When an iridium adatom on tungsten (211) is calculated with PBEsol, the nearest-neighbour distance to W at the saddle point for the most facile hop is 2.50 Å, the perpendicular height at the transition state for the most favourable hop, referenced to the clean surface's highest atom is 1.23 Å, the q_Bader at the saddle point of the easiest hop is -0.83 e and the abs(ms) of the adatom from Hirshfeld partitioning, saddle point of the lowest-barrier hop is 0.00 μ_B.